Calculated properties

At the DFT (r2SCAN) level, MnRhGe (space group Pnma, #62) shows a mass density of 8.57 g/cm³, a signed distance to the hull of all other phases (positive above) of 23 meV atom⁻¹, a cohesive energy of the solid of 4.69 eV atom⁻¹ and an electronic density of states at the Fermi level N(E_F) of 0.26 per eV per atom.

According to HSE06+D3, SrGeOSe₂ (space group P2₁2₁2₁, #19) has a magnetic moment per atom of 0.0 Bohr magnetons per atom.

At the diffusion Monte Carlo on cohesion (with LDA's fixed nodes, against r2SCAN) level, IO₂ (space group P2₁/c, #14) shows a ΔE_coh (DMC − DFT) of -0.23 eV atom⁻¹.

According to the RPA on the volume (on PBEsol's orbitals), Li6ZnO4 (space group P42/nmc) has a RPA atomic volume of 8.94 Å³ per atom.

According to DFT (r2SCAN), Ca₅Al₂As₂S₅ (space group P3m1, #156) has a magnetic moment per atom of 0.0 Bohr magnetons per atom.

At the DFT (r2SCAN) level, VW3 (space group Fm-3m) shows a shear modulus of elasticity of 125 GPa and a modulus of elasticity of 327 GPa.

At the hybrid DFT (HSE06) level, CoAuSe₂Br₄ (space group Fdd2, #43) shows a theoretical minimum direct band gap of 1.38 eV.

At the DFT (PBE) level, InHfTaO6 (space group P21) shows a magnetic moment per atom of 0.0 Bohr magnetons per atom.

At the DFT (r2SCAN) level, VMo₄AlC₄ (space group P3m1, #156) shows a cell volume per atom of 11 Å³ per atom.

At the DFT (r2SCAN) level, YbLu2O4 (space group Fd-3m) shows a mass density of 9.34 g/cm³, a signed distance to the hull of all other phases (positive above) of 29 meV atom⁻¹ and a cohesive energy of the solid of 6.79 eV atom⁻¹.

According to DFT (r2SCAN), MnFe₂O₄ (space group Cm, #8) has a maximum local magnetic moment of 3.68 μ_B, a J_s of 0.63 T, a magnitude of the spin polarization at the Fermi level of 2 % and an energy of the lowest non-ferromagnetic order relative to the ferromagnetic state of -240 meV per magnetic atom. Experimentally, MnFe2O4 (spinel, Fd-3m) has an ordered moment of 4.6 μB (for Mn, 4.2 K, tetrahedral A-site average, about 81% Mn, rest Fe, neutron diffraction) and a saturation magnetisation of 0.503 T (298 K).

According to DFT (r2SCAN), CuSiO₃ (space group Pmma, #51) has a bulk modulus K of 46 GPa.

According to DFT (r2SCAN), ordered NiGa₀.₅Al₀.₅ (space group Fm3̄m, #225) has a mass density of 7.53 g/cm³, a signed distance to the hull of all other phases (positive above) of 18 meV atom⁻¹, a cohesive energy of the solid of 4.46 eV atom⁻¹ and an electronic density of states at the Fermi level N(E_F) of 0.41 per eV per atom.

At the r2SCAN+U fit to orders, Monte Carlo level, CsNiPdF5 (space group Imma) shows a Néel point from a spin-model fit to magnetic orders of 19 K.

At the DFT (PBE) level, Ba4Fe3PtO12 (space group Im-3) shows a maximum local magnetic moment of 2.83 μ_B, a J_s of 0.55 T, a magnitude of the spin polarization at the Fermi level of 84 % and an energy of the lowest non-ferromagnetic order relative to the ferromagnetic state of 50 meV per magnetic atom.

At the DFT (r2SCAN) level, Th₃C (space group Immm, #71) shows a cell volume per atom of 27 Å³ per atom.